{"compound": "Cs6O2Te", "space_group": "P31m", "method": "r2SCAN + spin-orbit coupling", "r2SCAN gap with the coupling [eV]": 1.87}
{"compound": "Ca2Ir2Sn", "space_group": "C2/c", "method": "r²SCAN", "mean Bader charge (Ca) [e]": 1.38, "mean Bader charge (Ir) [e]": -1.43, "mean Bader charge (Sn) [e]": 0.09}
{"compound": "YFe6Si6", "space_group": "P6/mmm", "method": "r²SCAN", "resistivity times mean free path along worst axis [×10⁻¹⁶ Ω m²]": 40.8}
{"compound": "Sr8RhPdAu2", "space_group": "P2/m", "method": "r²SCAN", "states at the Fermi level per eV per atom of its element (Sr 4d)": 0.54, "states at the Fermi level per eV per atom of its element (Rh 4d)": 0.15, "states at the Fermi level per eV per atom of its element (Pd 4d)": 0.044, "states at the Fermi level per eV per atom of its element (Au 5d)": 0.022}
{"compound": "Cs2NiVSe4", "space_group": "C2/c", "method": "r2SCAN+rVV10", "computed band gap [eV]": 0.49}
{"compound": "Sr2Rh3", "space_group": "Cmce", "method": "r²SCAN", "volume [Å³/atom]": 22.4}
{"compound": "Ba2AmOsO6", "space_group": "Fm-3m", "method": "r²SCAN", "wavelength (dip in reflectance) [nm]": 610, "reflectance (dip in reflectance) [%]": 8}
{"compound": "AmP3O9", "space_group": "C2221", "method": "r²SCAN", "sizes of spin moments (with spin-orbit coupling, Am) [μB]": 5.28}
{"compound": "C9H8O4S", "space_group": "P-1", "method": "r2SCAN+rVV10 shifted to the HSE06 gap", "onset of direct absorption at 1 per μm [eV]": 3.34, "computed onset above band gap [eV]": 0.00, "onset of direct absorption at 10 per μm [eV]": 3.72, "direct absorption at 589 nm [per μm]": 0.00, "efficiency of an ideal solar cell 0.5 μm thick by direct absorption [%]": 2.0}
{"compound": "C5H5N3O", "space_group": "P21/c", "method": "r2SCAN+rVV10 shifted to the HSE06 gap", "refractive index at long wavelengths": 1.75, "electronic permittivity": 3.08, "refractive index at 589 nm": 1.79, "birefringence at long wavelengths": 0.311, "birefringence at 589 nm": 0.337, "Abbe number": 29}
{"compound": "Sm4MgRh", "space_group": "F-43m", "method": "r²SCAN", "electrons outside the atoms per formula unit": 0.10}
{"compound": "Sr2LaCu9", "space_group": "R-3m", "method": "r²SCAN", "electrons per atom (filled shells, La 5d)": 2.5, "band centre from the Fermi level (filled shells, La 5d) [eV]": -2.61, "electrons per atom (filled shells, La 4f)": 0.2, "band centre from the Fermi level (filled shells, La 4f) [eV]": -2.37, "electrons per atom (filled shells, Cu 3d)": 9.8, "band centre from the Fermi level (filled shells, Cu 3d) [eV]": -3.05}
{"compound": "RbAg2HfF8", "space_group": "C2/m", "method": "r²SCAN", "effective density of valence states at 300 K [per cm³]": 3e+20, "distance to the next valence band of its spin [eV]": 0.67, "distance to the valence top of the other spin [eV]": 0.37}
{"compound": "pseudo-hollandite TlCr5S8", "method": "r²SCAN", "electron density of states mass [m_e]": 5.6, "effective density of conduction states at 300 K [per cm³]": 3.3e+20, "distance to the next conduction band of its spin [eV]": 0.01, "hole mass [m_e]": 1.9, "hole density of states mass [m_e]": 2.7, "effective density of valence states at 300 K [per cm³]": 1.1e+20}
{"compound": "SrPt2Sb2", "space_group": "C2/m", "method": "r²SCAN", "states at Fermi level with spin-orbit coupling [per eV per atom]": 0.41}
{"compound": "Rb2Ag2SnTe4", "space_group": "Fmm2", "method": "r2SCAN+rVV10", "electrons per atom (filled shells, Rb 4p)": 6.0, "band centre from the valence band top (filled shells, Rb 4p) [eV]": -11.46, "electrons per atom (filled shells, Ag 4d)": 9.9, "band centre from the valence band top (filled shells, Ag 4d) [eV]": -3.93, "electrons per atom (filled shells, Sn 5s)": 1.4, "band centre from the valence band top (filled shells, Sn 5s) [eV]": -7.99}
{"compound": "Zr2Fe2Ga", "space_group": "P4/mbm", "method": "r²SCAN", "electrons per atom (filled shells, Ga 4p)": 2.6, "band centre from the Fermi level (filled shells, Ga 4p) [eV]": -2.63}
{"compound": "Ba6ZnRu2O12", "space_group": "C2/m", "system": "recoil-free γ-ray resonance absorption by ruthenium-99", "method": "r²SCAN", "isomer shift against Ru metal (Ru) [mm/s]": 0.01, "quadrupole coupling (Ru) [mm/s]": -0.25, "field gradient Vzz (Ru) [×10²¹ V/m²]": -3.28, "field gradient's asymmetry (Ru)": 0.26}
{"compound": "Sc2Hf3TiN6", "space_group": "C2/m", "method": "r²SCAN", "electrons per atom (filled shells, N 2p)": 4.2, "band centre from the Fermi level (filled shells, N 2p) [eV]": -5.24}
{"compound": "Tl2InBr5", "space_group": "I4mm", "method": "HSE", "computed least direct gap [eV]": 3.71, "computed band gap with spin-orbit coupling [eV]": 3.47, "computed least direct gap with spin-orbit coupling [eV]": 3.55}
{"compound": "La2ScPt3Ge4", "space_group": "P-4m2", "method": "r²SCAN", "resistivity times mean free path along worst axis [×10⁻¹⁶ Ω m²]": 53.7}
{"compound": "Tb2Ni3B6", "space_group": "Cmmm", "method": "r²SCAN", "formation energy [eV/atom]": -0.61}
{"compound": "Ba3SrPt3", "space_group": "R-3", "method": "r²SCAN", "net spin moment (with spin-orbit coupling) [μB per formula unit]": 0.21}
{"compound": "Sr2Au15Sb2", "space_group": "R-3m", "method": "r²SCAN", "absorption of a small sphere in water (400 to 700 nm) [μm²/μm³]": 23, "absorption of a small sphere in water (700 to 1350 nm) [μm²/μm³]": 4.1}
{"compound": "Cs2BaPbF6", "space_group": "Fm-3m", "method": "r2SCAN shifted to the HSE06 gap + spin-orbit coupling", "refractive index at long wavelengths": 1.57, "electronic permittivity": 2.46, "refractive index at 589 nm": 1.59, "Abbe number": 42, "onset of direct absorption at 1 per μm [eV]": 5.50, "computed onset above band gap [eV]": 0.06}
{"compound": "Sr2Au4InSn3", "space_group": "P-4m2", "method": "r²SCAN", "nearest neighbours (Au–Sn) [Å]": 2.68, "nearest neighbours (Au–In) [Å]": 2.80, "nearest neighbours (Sr–Sn) [Å]": 3.55}
{"compound": "CaFeSi2", "space_group": "P21/m", "method": "r²SCAN", "magnetic moment [μB/atom]": 0.00}
{"compound": "MgSb", "space_group": "Pbca", "method": "r2SCAN+rVV10", "hole mass (along c) [m_e]": 0.42, "hole mass (along a) [m_e]": 0.57, "hole mass (along b) [m_e]": 0.84}
{"compound": "Zr2Te4O11Cl2", "space_group": "P-1", "method": "r2SCAN+rVV10 shifted to the HSE06 gap", "onset of direct absorption at 1 per μm [eV]": 4.42, "computed onset above band gap [eV]": 0.23, "onset of direct absorption at 10 per μm [eV]": 4.57, "direct absorption at 589 nm [per μm]": 0.00, "efficiency of an ideal solar cell 0.5 μm thick by direct absorption [%]": 0.0}
{"compound": "Sr3PtIn3", "space_group": "C2/m", "method": "r²SCAN", "volume [Å³/atom]": 31.0}
{"compound": "CuHgCr4S8", "space_group": "F-43m", "method": "r²SCAN", "colour CIELAB (L*)": 63, "colour CIELAB (a*)": 4, "colour CIELAB (b*)": -4, "colour CIELAB (C*)": 6}
{"compound": "La6Sb2AsSe3", "space_group": "C2/m", "method": "r2SCAN+rVV10", "elastic constant (C46) [GPa]": -11.0}